First-principles data

LaScGa2 (Fm-3m), (110) surface, 5.0 Å film; HSE06; electron work function 2.94 eV
GaCuAu2Sc4 (R-3m), (11-20) surface plane, 4.7 Å thick; r2SCAN; electron work function 3.75 eV
ordered Ga0.2Al0.8P0.8As0.2 (Cm), neutral gallium self-interstitial (Ga_i), relative to the pure elements, supercell of 30 atoms; PBEsol; ΔEf 3.00 eV
H-phase AlTi2C, tin incorporated on the titanium sublattice (Sn_Ti), 1 of 16 replaced; LDA (remark: doubtful: it includes the strain energy of another functional's geometry); substitutional energy 3.59 eV
Mo3TiSe8 (P-6m2), neutral hydrogen in an interstitial position (H_i), relative to the pure elements, supercell of 36 atoms; r2SCAN+D3(BJ); ΔEf 0.04 eV
ScK2CsP2O8 (P-3m1), strontium incorporated on the potassium sublattice (Sr_K), 1 of 4 replaced; PET-OMat-S (machine-learned potential); substitutional energy -0.17 eV
IrTiGe (P-62c), antimony incorporated on the germanium sublattice (Sb_Ge), 1 of 12 replaced; r2SCAN+SOC (remark: doubtful: it includes the strain energy of another functional's geometry); substitutional energy 0.64 eV
HfPd12In3 (P4/mmm), Li substituting for Pd (site 2 of 5), 1 in 24; PBEsol; substitutional energy -0.49 eV
Cd2GeTe4 (I-42m); HSE06; computed electronic band gap 1.94 eV
AlZnNi4 (C2/m), (1 0 0) surface plane, 3.8 Å thick; GAM; electronic DOS in a window of about ±0.2 eV centered on the Fermi energy 1.032 states/eV per atom
ordered SrMg2Sn0.5Ge1.5 (P-4m2), neutral magnesium vacancy defect (Vac_Mg) (site 2 of 3), relative to the pure elements, supercell of 30 atoms; optB86b-vdW (remark: doubtful: it includes the strain energy of another functional's geometry); ΔEf 2.06 eV
In4Zn3CaN4 (I4mm); PBEsol; volume per atom 16.0 Å^3/atom
Hf4ZrS8Te2, neutral Zr-on-Hf antisite (5-fold site) in a sheet, 30-atom cell; HSE06; ionization energy 5.54 eV
La2PdCu3Sn4 (C222), Sb substituting for Sn (site 2 of 3), 1 in 12; PBEsol; substitutional energy 0.00 eV
SnNi3 (P6_3/mmc), zinc incorporated on the tin sublattice (Zn_Sn), 1 of 6 replaced; vdW-DF3-opt1 (remark: doubtful: the average over energy may be far from the value at the Fermi level itself, and can even change the other way); electronic DOS in a window of about ±0.4 eV centered on the Fermi energy 0.980 states/eV per atom
Co2RuGeSi2 (P4mm); PET-OMat-S (machine-learned potential); elastic tensor component C44 46.43 GPa; Poisson's ratio from the Hill-averaged bulk and shear moduli 0.379; longitudinal wave velocity of the polycrystalline aggregate 5.456 km/s; speed of sound (shear waves, polycrystal) 2.411 km/s; elastic Debye temperature θD 353.3 K
CsAsH (C2/m), (0 1 0) surface plane, 5.6 Å thick; PET-OMAD-S (machine-learned potential); surface formation energy 0.22 J m-2
Pt6Ca3B2Si (C2/m), neutral calcium vacancy defect (Vac_Ca) (20-fold site), relative to the pure elements, supercell of 36 atoms; r2SCAN; ΔEf 2.12 eV
BaYAg2 (P4/mmm); PBEsol; ΔHf -0.26 eV per atom
Rb2LiAlF6 (P-3m1), In substituting for Al, 1 in 6; r2SCAN+D3(BJ); computed maximum gap around the Fermi energy 7.162 eV; computed energy of the lowest unoccupied state relative to the highest occupied state 7.162 eV
TaZrK2O6 (Fm-3m), neutral nitrogen in an interstitial position (N_i), 30-atom supercell; MVS; electronic DOS in a window of about ±0.4 eV centered on the Fermi energy 0.073 states/eV per atom
Au4Ta (I4/m); r2SCAN; incompressibility 183 GPa
LuYLi2S4 (I-4m2); HSE06; volume per atom 20.0 Å^3/atom
CuZn3Ga (Cmcm), (010) surface, 23.0 Å film; HISS; electronic DOS in a window of about ±0.2 eV centered on the Fermi energy 0.210 states/eV per atom